Simulation summary

According to PBEsol, As$_3$Cs$_6$Sc$_2$Se$_3$Y (P$\bar{6}$2m, No. 189) (remark: doubtful: the cell and its end members may not have kept one structure) has a ΔH$_{mix}$ relative to Cs$_2$YAsSe (P$\bar{6}$m2) and Cs$_2$ScAsSe (P$\bar{6}$m2) of -2.315 meV per atom.